Simulation summary

When Mg$_{2}$Ag$_{2}$BiSb in Imma, #74 is calculated with HSE06, the density of states within about 0.4 eV of the Fermi level is 0.138 states/eV per atom. We ran PBEsol on a Fe dopant on a Co site in ScCoSn$_{4}$ in Fmmm, #69 (1 in 4) and found that its density of states within about 0.4 eV of the Fermi level is 0.568 states/eV per atom, its spin polarisation near the Fermi level is -1.94 %, its net spin moment of the cell is 0.267 μB and its largest spin moment on one atom is 0.442 μB. We ran HSE06 on a Li dopant on a Mg site in Mg$_{2}$Hf$_{2}$Ti in I4/mmm, #139 (1 in 10) and found that its density of states within about 0.4 eV of the Fermi level is 0.603 states/eV per atom. When a Sr dopant on a Ba site (next to 4 Ag and 3 Cu) in Ba$_{2}$AgCu in Pmc2$_{1}$, #26 (1 in 16) is calculated with PBEsol, the density of states within about 0.4 eV of the Fermi level is 0.679 states/eV per atom. When a neutral Ge-site vacancy (10-fold site) in Ni$_{7}$Ge$_{4}$ in P-6m2, #187 (33-atom cell) is calculated with HSE06, the density of states within about 0.4 eV of the Fermi level is 0.382 states/eV per atom. When a neutral Cu antisite on the Ti site (14-fold site) in Ti$_{2}$Ni$_{2}$Cu$_{2}$InAl in P-4m2, #115 (32-atom cell) is calculated with HSEsol, the density of states within about 0.4 eV of the Fermi level is 0.338 states/eV per atom. When a Cd dopant on a Mg site (8-fold site) in Mg$_{4}$Au$_{5}$Cu in P4/mmm, #123 (1 in 16) is calculated with MS-PBEl, the density of states within about 0.4 eV of the Fermi level is 0.267 states/eV per atom. We ran HSE06 on a neutral Au interstitial in Au$_{2}$AgTe$_{4}$ in C2/c, #15 (28-atom cell) and found that its density of states within about 0.4 eV of the Fermi level is 0.309 states/eV per atom. When InB$_{3}$P$_{2}$As$_{2}$ in Amm2, #38 is calculated with LDA, the density of states within about 0.4 eV of the Fermi level is 0.055 states/eV per atom. When Ba$_{3}$RuFe$_{2}$O$_{9}$ in P-3m1, #164 is calculated with HSEsol, the density of states within about 0.4 eV of the Fermi level is 0.085 states/eV per atom, the spin polarisation near the Fermi level is 98.88 % and the largest spin moment on one atom is 3.927 μB. We ran BEEF-vdW on hexagonal ZrO in P-62m, #189 and found that its density of states within about 0.4 eV of the Fermi level is 0.084 states/eV per atom. We ran PBEsol on Sc substituting for Y (next to 2 P, 1 S and 3 Se) in Y8P3Se4S in R-3m (1 in 16) and found that its density of states within about 0.4 eV of the Fermi level is 0.343 states/eV per atom. When Zr$_{2}$TiN$_{3}$ in P-62c, #190 is calculated with HSE06, the density of states within about 0.4 eV of the Fermi level is 0.435 states/eV per atom. When Ca$_{3}$Ga$_{2}$Ge$_{2}$ in Immm, #71 is calculated with r2SCAN, the density of states within about 0.4 eV of the Fermi level is 0.252 states/eV per atom. When a Mo dopant on a Pt site in PtAg$_{3}$ in Pm-3m, #221 (11.1% Mo) is calculated with LDA, the density of states within about 0.4 eV of the Fermi level is 0.400 states/eV per atom, the spin polarisation near the Fermi level is -0.84 %, the net spin moment of the cell is 4.025 μB and the largest spin moment on one atom is 2.708 μB. We ran PBEsol on a neutral Si vacancy (next to 9 Si, 1 Ti, 2 W and 2 Zr) in ZrTiW2Si8 in C222 (24-atom cell) and found that its density of states within about 0.4 eV of the Fermi level is 0.326 states/eV per atom. When MgY$_{2}$Sc in P4mm, #99 is calculated with HSE06, the density of states within about 0.4 eV of the Fermi level is 1.054 states/eV per atom. When Ir$_{3}$Rh in P4/mmm, #123 is calculated with optB86b-vdW, the density of states within about 0.4 eV of the Fermi level is 1.045 states/eV per atom. We ran OFR2 on Ir$_{6}$CoGa$_{5}$ in Immm, #71 and found that its density of states within about 0.4 eV of the Fermi level is 0.296 states/eV per atom, its spin polarisation near the Fermi level is -11.79 % and its largest spin moment on one atom is 1.847 μB. When a neutral Te-site vacancy in La$_{8}$Bi$_{4}$SbTe$_{3}$ in R-3m, #166 (32-atom cell) is calculated with PBEsol, the density of states within about 0.4 eV of the Fermi level is 0.519 states/eV per atom. When a Sb dopant on a Sn site (site 2 of 3) in AuCu$_{5}$Sn$_{6}$ in P-3m1, #164 (16.7% Sb) is calculated with r2SCAN, the density of states within about 0.4 eV of the Fermi level is 0.343 states/eV per atom. We ran PBEsol on a Cu dopant on an Au site in Au$_{12}$Ge in Im-3, #204 (8.33% Cu) and found that its density of states within about 0.4 eV of the Fermi level is 0.333 states/eV per atom. We ran PBEsol on PdAu2In3Sn in P-1 and found that its density of states within about 0.4 eV of the Fermi level is 0.357 states/eV per atom. We ran PBEsol on Sn substituting for Ga in LaIr2Ga2 in I4/mmm (1 in 10) and found that its density of states within about 0.4 eV of the Fermi level is 0.470 states/eV per atom.